| Formula | Symmetry | Method | Density of states N(E) averaged over approximately EF ± 0.4 eV [states/eV per atom] | VRH shear modulus G [GPa] | Hill-averaged Young's modulus [GPa] | Polycrystalline Poisson's ratio ν (Hill average) |
|---|---|---|---|---|---|---|
| orthorhombic LiLaSnP₂ | No. 47 | PBEsol | 0.312 | 25.45 | 67.66 | 0.329 |